Computed values

MgCd7O8 (P3m1) / r2SCAN, at 0 K, by one route / spontaneous electric polarisation (P$_s$) 63.5 μC cm⁻²
monoclinic NbLi$_2$NaSe$_4$ (C2, monoclinic) / r2SCAN+rVV10, at 0 K, by one route / spontaneous electric polarisation (P$_s$) 28.9 μC cm⁻²
orthorhombic NbOBrF (Imm2, orthorhombic) / r2SCAN+rVV10, at 0 K, by one route / spontaneous electric polarisation (P$_s$) 25.0 μC cm⁻²
orthorhombic AlO$_2$H (Cmc2$_1$, orthorhombic) / r2SCAN+rVV10, at 0 K, by one route / spontaneous electric polarisation (P$_s$) 24.5 μC cm⁻²
orthorhombic ZnCsCl$_3$ (Amm2, orthorhombic) / r2SCAN+rVV10, at 0 K, by one route / spontaneous electric polarisation (P$_s$) 28.9 μC cm⁻²
monoclinic ZnMgSbN$_3$ (P2$_1$, monoclinic) / r2SCAN+rVV10, at 0 K, by one route / spontaneous electric polarisation (P$_s$) 113.1 μC cm⁻²
rhombohedral Ca$_2$NaKCl$_6$ (R3, rhombohedral) / r2SCAN, at 0 K, by one route / spontaneous electric polarisation (P$_s$) 14.3 μC cm⁻²
MgTiO2(OH)2 (Pm) / r2SCAN, at 0 K, by one route / spontaneous electric polarisation (P$_s$) 52.9 μC cm⁻²
monoclinic Nb$_2$Cs$_2$OSe$_5$ (P2$_1$, monoclinic) / r2SCAN+rVV10, at 0 K, by one route / spontaneous electric polarisation (P$_s$) 26.2 μC cm⁻²
orthorhombic KH$_3$TeO$_4$ (Pna2$_1$, orthorhombic) / r2SCAN+rVV10, at 0 K, by one route / spontaneous electric polarisation (P$_s$) 31.1 μC cm⁻²
trigonal CdBi$_4$Se$_7$ (P$\bar{3}$m1, trigonal) / vdW-DF3-opt2, at 0 K, by one route / spontaneous electric polarisation (P$_s$) 0.0 μC cm⁻²
monoclinic LaNaGeSe$_4$ (P2$_1$, monoclinic) / r2SCAN, at 0 K, by one route / spontaneous electric polarisation (P$_s$) 0.3 μC cm⁻²
triclinic HgPbI$_4$ (P1, triclinic) / r2SCAN+rVV10, at 0 K, by one route / spontaneous electric polarisation (P$_s$) 12.6 μC cm⁻²
NbI2Cl3 (P21) / r2SCAN+rVV10, at 0 K, by one route / spontaneous electric polarisation (P$_s$) 29.8 μC cm⁻²
orthorhombic Nb$_2$LaCsO$_7$ (Pmc2$_1$, orthorhombic) / r2SCAN, at 0 K, by one route / spontaneous electric polarisation (P$_s$) 13.1 μC cm⁻²
NaAgTe (P63mc) / r2SCAN+rVV10, at 0 K, by one route / spontaneous electric polarisation (P$_s$) 24.1 μC cm⁻²